α-alumina (space group R-3c), $\mathrm{Zn_{Al}}$-$\mathrm{F_{O}}$ associate, charge -1, spin 1/2, about C1 symmetry, nucleus: O with 4 Al at 1.86 to 1.98 Å, 3.17 Å from the atom with the most spin | DD-PBE0 on HSE06 geometries (remark: this charge is never the stable one) | isotropic ¹⁷O hyperfine coupling a -100 MHz | axial ¹⁷O hyperfine coupling b (A∥ = a + 2b) -5.99 MHz | quadrupole coupling eQVzz/h of ¹⁷O 2.28 MHz | net spin on the atom (in its Voronoi cell) 0.073 electrons
monoclinic hafnium oxide (space group P2$_1$/c), $\mathrm{Mg_{Hf}}$-$\mathrm{C_{O}}$ associate, charge -1, spin 1/2, on the O site with 3 Hf at a mean 2.08 Å, about C1 symmetry, nucleus: O with 4 Hf at 2.15 to 2.22 Å, 2.65 Å from the atom with the most spin | r2SCAN on HSE06 geometries (remark: this charge is never the stable one; in a test radical the isotropic part was over 25% off the all-electron value) | isotropic ¹⁷O hyperfine coupling a -16.9 MHz | axial ¹⁷O hyperfine coupling b (A∥ = a + 2b) -5.27 MHz
monoclinic zirconia (space group P2$_1$/c), $\mathrm{Ru_{Zr}}$, charge -1, spin 1/2, about C1 symmetry, nucleus: O with 3 Zr at 2.09 to 2.15 Å, 2.72 Å from the atom with the most spin | r2SCAN on HSE06 geometries (remark: in a test radical the isotropic part was over 25% off the all-electron value) | isotropic ¹⁷O hyperfine coupling a -25.4 MHz | axial ¹⁷O hyperfine coupling b (A∥ = a + 2b) -6.42 MHz
ordered Hf$_{0.5}$Zr$_{0.5}$O$_2$ (space group Pc), $\mathrm{Y_{Hf}}$-$\mathrm{Ti_{Hf}}$ associate, polar orthorhombic phase, Hf and Zr in alternate (001) planes, charge 0, spin 1/2, about C1 symmetry, nucleus: O with 2 Hf at 2.06 to 2.13 Å and 1 Zr at 2.18 Å, 2.7 Å from the atom with the most spin | HSE06 hybrid DFT (remark: a lower, rearranged state exists) | isotropic ¹⁷O hyperfine coupling a -6.34 MHz | axial ¹⁷O hyperfine coupling b (A∥ = a + 2b) -6.41 MHz | quadrupole coupling eQVzz/h of ¹⁷O 1.03 MHz | field-gradient asymmetry η 0.61 | net spin on the atom (in its Voronoi cell) 0.035 electrons | net s spin on the atom (in its PAW sphere) 0.001 electrons